Simulation summary

tetragonal BeSiSb2 in I-42d | GW (G₀W₀@r²SCAN) | computed least direct gap: 1.50 eV | quasiparticle weight at valence top: 0.78 | quasiparticle weight at conduction bottom: 0.79 | computed band gap with spin-orbit coupling: 0.92 eV | computed least direct gap with spin-orbit coupling: 1.31 eV
Na3Y2US6 in C2/m | HSE06 | computed least direct gap: 1.19 eV
monoclinic Sr3La2N4 in C2/m | HSE06 | computed least direct gap: 0.45 eV | computed band gap with spin-orbit coupling: 0.21 eV | computed least direct gap with spin-orbit coupling: 0.47 eV
cubic ErHO in F-43m | HSE06 (remark: 4f levels left out) | computed least direct gap: 5.57 eV
tetragonal HgCd(SeCN)4 in I-4 | HSE06 | computed least direct gap: 3.48 eV | computed band gap with spin-orbit coupling: 3.23 eV | computed least direct gap with spin-orbit coupling: 3.46 eV
triclinic C18H10Cl8CuF4N2S2 in P-1 | HSE06 | computed least direct gap: 3.50 eV
trigonal RbK2YbV2O8 in P-3m1 | HSE06 | computed least direct gap: 4.83 eV
monoclinic MgGa2Cl8 in C2/c | HSE06 | computed least direct gap: 5.59 eV | computed band gap with spin-orbit coupling: 5.58 eV